Calculated properties

Compound; Symmetry; Case; Theory; Remark; Total energy with respect to the R3m configuration with 29% unlike-atom pairs [meV per atom]
Hg4Zn3Te7; R3m; R3m order with 14% unlike pairs; Stillinger-Weber (force field); -; 0.046
MgPb3SnTe5; R3m, No. 160; R3m-ordered, unlike-pair fraction 7%; r2SCAN; -; 4.159
Sn3Si4Ge7; R3m, No. 160; R3m-ordered, unlike-pair fraction 14%; AM05; -; -0.183
Ge5SSe3Te; R3m, No. 160; R3m-ordered, unlike-pair fraction 14%; PBEsol; -; -0.299
In7P4As3; R3m, No. 160; R3m-ordered, unlike-pair fraction 14%; revPBE0; doubtful: it includes the strain energy of another functional's geometry; -0.077
Pb3CdSnTe5; R-3m; R3m order with 14% unlike pairs; HSE06; doubtful: it includes the strain energy of another functional's geometry; -3.503